Q: What does PBEsol on r2SCAN+rVV10 geometries give for a freestanding (010)-oriented Hf0.5Zr0.5O2 thin film 12 cation layers thick, cut from the ferroelectric orthorhombic Pca2_1 phase (c-axis polarization, alternating hafnium and zirconium planes, uncovered surfaces) (remark: not checked against measurements)?
A: The surface energy (mean of both faces) is 1.80 J/m², the energy relative to the bulk monoclinic (P21/c) phase is 304.4 meV per cation, the energy of the crystal that it was cut from relative to the bulk monoclinic (P21/c) phase is 55.2 meV per cation and the magnitude of the difference between its faces' vacuum levels is 0.00 eV.